Calculated properties

* Se-for-anion substituted Pca21 Hf$_{0.5}$Zr$_{0.5}$O$_2$, 6.25% of the anion sites, zero pressure, single Hf$_{16}$Zr$_{16}$O$_{60}$Se$_4$ SQS realization, uniform (no nucleation or domain walls) switching through the tetragonal phase: r2SCAN+rVV10 (remark: not checked against measurements; the tetragonal structure is no minimum here, so the path may pass by others) energy of the reversed state relative to the start, with the dopants left in place 8.0 meV per formula unit, spontaneous polarization (half the charge switched along c) 64.9 μC/cm²
* Al,P-codoped polar orthorhombic Hf$_{0.5}$Zr$_{0.5}$O$_2$ (Pca2₁) with 3.12% Al and 3.12% P on the cation sites, no applied stress, Hf$_{15}$Zr$_{15}$AlPO$_{64}$ quasirandom supercell (one configuration), homogeneous reversal via polar-spacer layer interchange: GGA-PBEsol (remark: not checked against measurements) energy of the reversed state relative to the start, with the dopants left in place -12.0 meV per formula unit, spontaneous polarization (half the charge switched along c) 45.0 μC/cm²
* polar orthorhombic (Pca21) Hf0.5Zr0.5O2 with La on 3.12% of the cation sites and H on 1.56% of the anion sites, stress-free, one quasi-random Zr16Hf15LaO63H cell, uniform polarization reversal with the polar and spacer layers swapping roles: GGA-PBEsol (remark: not checked against measurements) energy of the reversed state relative to the start, with the dopants left in place 13.7 meV per formula unit, spontaneous polarization (half the charge switched along c) 52.3 μC/cm²
* Al,W-codoped polar orthorhombic HfO$_2$ (Pca2₁) with 12.5% Al and 6.25% W on the cation sites, zero pressure, single Hf$_{26}$Al$_4$W$_2$O$_{64}$ SQS realization, uniform (no nucleation or domain walls) switching through the tetragonal phase: LDA (remark: not checked against measurements; the tetragonal structure is distorted) energy of the reversed state relative to the start, with the dopants left in place -15.1 meV per formula unit, spontaneous polarization (half the charge switched along c) 48.5 μC/cm²
* ZrO$_2$ (polar orthorhombic, No. 29) doped with Sc on 6.25% of cation sites and H on 3.12% of anion sites, no applied stress, Zr$_{30}$Sc$_2$O$_{62}$H$_2$ quasirandom supercell (one configuration), homogeneous reversal via polar-spacer layer interchange: LDA (remark: not checked against measurements) energy of the reversed state relative to the start, with the dopants left in place 20.7 meV per formula unit, spontaneous polarization (half the charge switched along c) 54.9 μC/cm²
* polar Pca2₁ ZrO$_2$ containing Zn on 3.12% of cation sites together with compensating O-site vacancies on 1.56% of O sites, film orientation (001), biaxial strain +2%, one Zr$_{31}$ZnO$_{63}$ SQS, switching path: uniform, via tetragonal: r2SCAN+rVV10 (remark: not checked against measurements; the tetragonal structure is no minimum here, so the path may pass by others) energy of the reversed state relative to the start, with the dopants left in place 7.0 meV per formula unit, spontaneous polarization (half the charge switched along c) 41.2 μC/cm²
* Sr,Mo-codoped polar orthorhombic HfO$_2$ (Pca2₁) with 3.12% Sr and 3.12% Mo on the cation sites, zero pressure, single Hf$_{30}$SrMoO$_{64}$ SQS realization, uniform (no nucleation or domain walls) switching through the tetragonal phase: r²SCAN (remark: not checked against measurements) energy of the reversed state relative to the start, with the dopants left in place -7.6 meV per formula unit, spontaneous polarization (half the charge switched along c) 50.1 μC/cm²
* polar orthorhombic (Pca21) Hf0.5Zr0.5O2 with Ag on 6.25% of the cation sites and compensating vacancies on 4.69% of the O sites, stress-free, one quasi-random Hf15Zr15Ag2O61 cell, uniform polarization reversal through the tetragonal structure: r2SCAN+rVV10 (remark: not checked against measurements; the tetragonal structure is distorted) energy of the reversed state relative to the start, with the dopants left in place 15.4 meV per formula unit, spontaneous polarization (half the charge switched along c) 35.2 μC/cm²
* polar orthorhombic (Pca21) HfO2 with Ce on 12.5% of the cation sites, (111) film at 0% biaxial strain, one quasi-random Hf28Ce4O64 cell, uniform polarization reversal with the polar and spacer layers swapping roles: r²SCAN (remark: not checked against measurements) energy of the reversed state relative to the start, with the dopants left in place 6.2 meV per formula unit, spontaneous polarization (half the charge switched along c) 46.6 μC/cm²
* polar orthorhombic (Pca21) ZrO2 with In on 6.25% of the cation sites and compensating vacancies on 1.56% of the O sites, (001) film at +2% biaxial strain, one quasi-random Zr30In2O63 cell, uniform polarization reversal with the polar and spacer layers swapping roles: r2SCAN+rVV10 (remark: not checked against measurements) energy of the reversed state relative to the start, with the dopants left in place 4.6 meV per formula unit, spontaneous polarization (half the charge switched along c) 42.8 μC/cm²
* polar orthorhombic (Pca21) HfO2 with Gd on 12.5% of the cation sites and F on 6.25% of the anion sites, stress-free, one quasi-random Hf28Gd4O60F4 cell, uniform polarization reversal with the polar and spacer layers swapping roles: GGA-PBEsol (remark: not checked against measurements) energy of the reversed state relative to the start, with the dopants left in place 71.5 meV per formula unit, spontaneous polarization (half the charge switched along c) 49.0 μC/cm²
* polar Pca2₁ HfO$_2$ containing La on 6.25% of cation sites together with compensating O-site vacancies on 1.56% of O sites, film orientation (111), biaxial strain +3%, one Hf$_{30}$La$_2$O$_{63}$ SQS, switching path: uniform, via tetragonal: LDA (remark: not checked against measurements; the tetragonal structure is no minimum here, so the path may pass by others) energy of the reversed state relative to the start, with the dopants left in place 30.9 meV per formula unit, spontaneous polarization (half the charge switched along c) 41.3 μC/cm²